[DFT-r2SCAN] tetragonal Mg5Pt4Au (P4/mmm), (100) facet, top layer 5 Mg, then Pt4Au: work function = 2.76 eV
[r2SCAN+rVV10 with HSE06 band edges] orthorhombic K3Na2SnP3 (Cmce), missing tin atom (VSn), optimal growth conditions for forming the defect (remark: further charges may be stable): formation energy with Fermi level at valence band top (charge +4) = 0.75 eV, formation energy with Fermi level at valence band top (charge +3) = 0.15 eV, formation energy with Fermi level at valence band top (charge +2) = -0.11 eV, formation energy with Fermi level at valence band top (charge +1) = 0.41 eV, formation energy with Fermi level at valence band top (charge 0) = 1.27 eV, formation energy with Fermi level at valence band top (charge -1) = 4.00 eV
[r2SCAN+U] NiMnxCu1−xF6 (x = 0.5) (R-3), randomly substituted solid solution: mean sizes of spin moments in atomic spheres (Ni) = 1.92 μB, mean sizes of spin moments in atomic spheres (Cu) = 1.14 μB, mean sizes of spin moments in atomic spheres (Mn) = 2.55 μB, mean sizes of spin moments in atomic spheres (F) = 0.05 μB
[r2SCAN with HSE06 band edges] rhombohedral NaSn2(PO4)3 (R-3c), oxygen self-interstitial (O_i) (remark: further charges may be stable): transition level above valence band (+1/0) = 1.22 eV, transition level below conduction band (+1/0) = 4.14 eV, transition level above valence band (0/-2) = 3.52 eV, transition level below conduction band (0/-2) = 1.84 eV
[DFT-r2SCAN] monoclinic Cu2RuO5 (C2/m), (001) facet, top layer O, then Ru: surface energy = 0.46 J/m2
[r2SCAN with HSE06 band edges] monoclinic LiBeN (P2_1/c), lithium antisite on the beryllium site (LiBe): transition level above valence band (0/-1) = 1.26 eV, transition level below conduction band (0/-1) = 2.64 eV
[DFT-r2SCAN] delafossite CuAlO2 (R-3m), neutral O vacancy, O-rich: defect formation energy = 6.12 eV
[r2SCAN with HSE06 band edges] orthorhombic Dy2OS2 (Pnma), nitrogen-for-sulfur substitution (NS), 4c site at fractional coordinates (0.4, 0.25, 0.01), growth optimized for forming this defect (remark: further charges may be stable): formation energy with Fermi level in mid gap = 1.94 eV
[r2SCAN with HSE06 band edges] monoclinic IrSbAs (P2_1/c), tellurium-for-arsenic substitution (TeAs), optimal growth conditions for forming the defect: formation energy with Fermi level in mid gap = 0.72 eV
[r2SCAN+rVV10] 2H-chromium diselenide: volume = 20.2 Å³/atom
[DFT-HSE06] Bi2W2O9 (Pbcn), W on Bi's site: transition level above valence band (+3/+2) = 2.57 eV, transition level below conduction band (+3/+2) = 0.99 eV
[r2SCAN with HSE06 band edges] orthorhombic ErCuS2 (Pnma), hydrogen interstitial (H_i): zero phonon line (electron capture at charge 0) = 1.48 eV, relaxation energy (electron capture at charge 0) = 0.45 eV, mean phonon energy (electron capture at charge 0) = 71 meV, classical barrier to nonradiative capture (electron capture at charge 0) = 0.59 eV, emission peak if radiative (electron capture at charge 0) = 1.03 eV, emission width at 300 K (electron capture at charge 0) = 0.45 eV